First-principles data

With r2SCAN, we obtain for Pt6Zn5Al (space group Immm) an enthalpy of formation of -0.72 eV per atom.
With r2SCAN, we obtain for HfRuAl5 (space group P4/mmm) an enthalpy of formation of -0.53 eV per atom.
With r2SCAN, we obtain for AgIrF5 (space group C2/c) an enthalpy of formation of -1.56 eV per atom.
With r2SCAN, we obtain for Ag2Mo2O7 (space group P-1) an enthalpy of formation of -1.60 eV per atom.